Compound  Symmetry  System  Functional  Remark  Result
surface reaction SiI₂OCH(CH₃)₂(ad) → CH₃CH(CH₃)O(ad) + SiI₂(ad) on Si-terminated TiSi₂(021) (C49 phase, axis order a < c < b)  -  -  rev-vdW-DF2  -  r(O···Si) of the scissile bond in the transition structure 2.29 Å; rigid-slab imaginary frequency at the first-order saddle point, given as a positive number 137 cm-1; net Bader charge on the adsorbate in the activated complex -0.92 e; E_ZPE(TS) − E_ZPE(IS) -0.05 eV
amorphous InGaZnO4 of low density (5.53 g/cm³)  -  O atom (bonded to 1 Ga and 2 Zn; to 2 Ga and 1 Zn without the defect; 1.65 Å from the defect) at an O vacancy (charge +2; the missing O was bonded to 1 In, 1 Ga and 1 Zn; nearest metals Ga at 1.8 Å, Zn at 1.8 Å, In at 2.2 Å, Zn at 2.8 Å and Zn at 3.3 Å)  r2SCAN  such values missed their lab check; a learned potential made the glass  ¹⁷O quadrupole coupling C_Q (eQV_zz/h) 5.77 MHz; electric-field-gradient (EFG) asymmetry η 0.08
non-crystalline In–Ga–Zn oxide with [In]:[Ga]:[Zn] = 1:1:2  -  Ga atom (bonded to 4 O; 3.94 Å from the defect) at an O vacancy holding one H (charge +1; as H on metal; the missing O was bonded to 1 In and 2 Zn; nearest metals Zn at 1.8 Å, Zn at 1.9 Å, In at 2.8 Å, Zn at 2.8 Å and Zn at 3.3 Å)  LAK on r2SCAN geometries  such values missed their lab check; a learned potential made the glass  ⁷¹Ga quadrupolar coupling constant C_Q 7.8 MHz
gas-phase dissociative electron attachment e⁻ + Rh(dmae) → Rh⁻ + dmae  -  dmae: 2-dimethylaminoethoxo  PBE0-D3(BJ)//ωB97X-D3(BJ)  not checked against measurements; a ground state's spin is unsure; an atom's spin-orbit lowering may be too small  thermodynamic threshold energy at 0 K 2.08 eV
amorphous In-Ga-Zn oxide (In:Ga:Zn = 3:1:1)  -  O atom (bonded to 3 In; 3.61 Å from the defect) at interstitial H (charge +1; as a hydroxyl; nearest metals In at 2.5 Å, Ga at 2.6 Å, In at 2.7 Å, In at 2.7 Å and In at 2.8 Å)  r2SCAN  such values missed their lab check; a learned potential made the glass  ¹⁷O quadrupole coupling C_Q (eQV_zz/h) 4.61 MHz; electric-field-gradient (EFG) asymmetry η 0.61
wurtzite ZnO  P63mc  -  r2SCAN  -  O self-force constant along the softest principal axis 12.5 eV/Å²; middle eigenvalue of the on-site force-constant matrix of O 13.2 eV/Å²; on-site force constant of O along the stiffest direction 13.2 eV/Å²
gas-phase EI fragmentation SnFI + e⁻ → [SnF]⁺ + I + 2e⁻  -  -  CCSD(T)//ωB97X-D3(BJ)  not checked against measurements  thermodynamic threshold energy at 0 K 9.98 eV
4H-SiC  P63mc  interstitial Ti, 4H polytype, charge 0, spin 1, about Cs symmetry, nucleus: Si with 4 C at 1.80 to 1.98 Å and 1 Ti at 2.20 Å, 2.2 Å from the atom with the most spin  HSE06  the ground state is unsure; the isotropic part lacks core polarization  ²⁹Si isotropic hyperfine coupling constant 14.5 MHz; axial spin-dipolar term b of the ²⁹Si A-tensor (A∥ = a_iso + 2b) -0.91 MHz
non-crystalline In–Ga–Zn oxide with [In]:[Ga]:[Zn] = 3:1:2  -  Zn atom (bonded to 5 O; to 3 O without the defect; 3.44 Å from the defect) at interstitial H (charge -1; as a hydroxyl; nearest metals Ga at 2.5 Å, In at 2.8 Å, Zn at 2.8 Å, Zn at 3.2 Å and Ga at 3.3 Å)  HSE06 on r2SCAN geometries  such values missed their lab check; a learned potential made the glass; it may ionize in a larger cell; metals trap two of the electrons, and in HSE06 such forms are almost never as stable as charge +1  ⁶⁷Zn quadrupole coupling constant (C_Q) 28.6 MHz
fourth intermediate in the aqueous cleavage of the Si-N bond of Si(NH2)F2-NHSiH3 (a cluster model of silicon nitride) by HF with H3O⁺  -  3 further explicit waters, etchant at 1 mol/L, its parts already together, associative path; at this point: adduct  B3LYP-D4/C-PCM  -  Si(central)–N(leaving) bond length 1.939 Å; length of the new Si-O bond 1.755 Å; ∠(new bond, bond to LG) 91 °
non-crystalline In–Ga–Zn oxide with [In]:[Ga]:[Zn] = 2:1:2  -  O atom (bonded to 3 In and 1 Zn; to 2 In and 2 Zn without the defect; 2.84 Å from the defect) at interstitial H (charge -1; as H on metal; nearest metals Zn at 1.7 Å, In at 1.8 Å, In at 2.4 Å, In at 3.1 Å and Zn at 3.6 Å)  LAK on r2SCAN geometries  such values missed their lab check; a learned potential made the glass; usually not the lowest form at this charge  ¹⁷O quadrupole coupling C_Q (eQV_zz/h) 3.02 MHz
a-SiO₂ with an OH site density of 4.1 sites/nm²  -  reaction O-H* + MoOCl4 → O-MoOCl3* + HCl at a full inhibitor layer of trimethoxy(propyl)silane (bound by Si(nPr)(OMe)3 + H* → SiC5H13O2* + CH4O; 2.8 per nm²), less one molecule per cell,, surface cell area 1.45 nm², p = 10 Pa  transition-state theory on r2SCAN+rVV10  not checked against measurements; one patch of a glass that a learned potential made; the slab has a lower form; with estimated vibrations  log10(k_des/s⁻¹) of the gaseous product at 400 °C 10.8; log10 of the reaction probability at 400 °C -3.2
cubic Al₃Sc  Pm-3m  Cu3Au-type (L1_2), tensile loading in the [110] direction, zero transverse and shear stresses  r2SCAN  -  volume strain ε_V in tension at ε = 15% 7.8 %; volume strain ε_V in tension at ε = 17.5% 8.7 %; volume strain ε_V in tension at ε = 20% 9.4 %; volume strain ε_V in tension at ε = 22.5% 6.9 %
bixbyite Y₂O₃  -  Znᵢ defect  r2SCAN with HSE06 band edges  a lower state may be missing; such peaks were too low in GaN  emission maximum assuming radiative hole capture by a center of charge 0 2.77 eV
free-standing (110) film of 8 cation layers cut from zinc blende (F-43m) GaN  -  indexed with a = 4.5 Å, b = 4.5 Å, c = 4.5 Å, no adsorbates  r2SCAN+rVV10  not checked against measurements  surface energy (mean of both faces) 2.3 J/m^2; energy above the bulk wurtzite phase (P63mc) 518.1 meV per cation; energy of the crystal that it was cut from relative to the bulk wurtzite (P63mc) phase 13.6 meV per cation; magnitude of the vacuum-level step across the film 0.00 eV
CH3OH adsorbed on Co/Si-terminated CoSi(100)  -  -  optB88-vdW//rev-vdW-DF2  the same calculation in rev-vdW-DF2 missed its lab check  adsorption energy (negative values indicate binding) -0.85 eV; ΔE_form with CH₄, H₂O and H₂ gases as the energy reference 0.30 eV